Simulation summary

1. UN [R-3m]: r2SCAN meta-GGA elastic constant (C11) 315 GPa, elastic constant (C12) 119 GPa, elastic constant (C13) 142 GPa, elastic constant (C33) 262 GPa, elastic constant (C44) 107 GPa, elastic constant (C14) -22.0 GPa